Calculated properties

Cs2USBr5 [I4mm] by r2SCAN+U shifted to the HSE06 gap -> direct absorption onset at α = 1 μm⁻¹ 2.94 eV, calculated offset of the absorption onset above the band gap 0.14 eV, direct absorption onset at α = 10 μm⁻¹ 3.59 eV, direct optical absorption coefficient α at λ = 589 nm 0.00 per μm, ideal solar cell efficiency for a 0.5 μm thick absorber with direct absorption only 5.2 %
BaSrAu [P3m1] by r2SCAN+rVV10 -> real part of the dielectric function at 633 nm -9.0, imaginary part of the dielectric function at 633 nm 8.0
Li4(O2)9 [P21/c] by DFT-r2SCAN -> saturation magnetization 0.52 T
Y4PtGa12 [Im-3m] by DFT-r2SCAN -> number of 4d electrons per yttrium atom in filled states 2.3, occupied Y 4d band centre relative to EF -2.78 eV, number of 5d electrons per platinum atom in filled states 8.9, occupied Pt 5d band centre relative to EF -4.09 eV, number of 4s electrons per gallium atom in filled states 1.1, occupied Ga 4s band centre relative to EF -6.50 eV
AgZnSn [C2/m] by DFT-r2SCAN -> reflectivity at 450 nm 73 %, reflectivity at 550 nm 73 %, reflectivity at 633 nm 74 %, reflectivity at 650 nm 74 %
Cd6GeO8 [Fm-3m] by DFT-r2SCAN -> E above hull 22 meV atom⁻¹, cohesive energy 3.58 eV atom⁻¹, ρ_calc 7.31 g/cm3
URu4B4 [I41/acd] by DFT-r2SCAN -> B–B nearest-neighbor distance 1.78 Å, distance between the nearest ruthenium and boron atoms 2.13 Å, distance between the nearest uranium and ruthenium atoms 2.90 Å
PdRh2Te6 [P-31m] by r2SCAN+rVV10 -> reflectivity at 450 nm 59 %, reflectivity at 550 nm 59 %, reflectivity at 633 nm 61 %, reflectivity at 650 nm 60 %
LiTiMoO4 [Cmcm] by r2SCAN+U -> electron density-of-states effective mass 5.6 m0, effective DOS Nc (T = 300 K) 3.3e+20 cm⁻³, gap to the next-higher conduction band in the same spin channel 0.00 eV, mh 4.6 m0, hole DOS mass mdh 6.7 m0, valence-band effective DOS at room temperature 4.4e+20 cm⁻³
Ba2VO3(PO4) [Cm] by DFT-r2SCAN -> formation energy -2.96 eV atom⁻¹
MgPd5Ga [P4/mmm] by DFT-r2SCAN -> number of 4d electrons per palladium atom in filled states 9.4, occupied Pd 4d band centre relative to EF -2.45 eV, number of 4s electrons per gallium atom in filled states 1.2, occupied Ga 4s band centre relative to EF -6.85 eV, number of 4p electrons per gallium atom in filled states 2.0, occupied Ga 4p band centre relative to EF -3.35 eV
DyRhIn5 [P4/mmm] by DFT-r2SCAN -> number of 5d electrons per dysprosium atom in filled states 2.5, occupied Dy 5d band centre relative to EF -2.50 eV, number of 4d electrons per rhodium atom in filled states 8.5, occupied Rh 4d band centre relative to EF -2.58 eV, number of 5s electrons per indium atom in filled states 1.1, occupied In 5s band centre relative to EF -5.98 eV
Ba2VO2F5 [P-1] by DFT-r2SCAN -> distance between the nearest vanadium and oxygen atoms 1.63 Å, distance between the nearest vanadium and fluorine atoms 1.88 Å, distance between the nearest barium and fluorine atoms 2.48 Å
Sc6C2Se3S [C2/m] by DFT-r2SCAN -> distance between the nearest scandium and carbon atoms 2.36 Å, distance between the nearest scandium and sulfur atoms 2.57 Å, distance between the nearest scandium and selenium atoms 2.64 Å
PdF2 [Pbca] by r2SCAN shifted to the HSE06 gap -> calculated offset of the absorption onset above the band gap 0.02 eV, direct absorption onset at α = 10 μm⁻¹ 2.81 eV, direct optical absorption coefficient α at λ = 589 nm 0.00 per μm, ideal solar cell efficiency for a 0.5 μm thick absorber with direct absorption only 8.0 %
Lu3BiO3 [C2/m] by DFT-r2SCAN -> slope of Eg versus pressure 11.4 meV/GPa, calculated slope of Eg versus the natural logarithm of volume -1.26 eV, calculated rate of change of the minimum vertical gap with the natural logarithm of volume -5.59 eV, inverse volume compressibility 111 GPa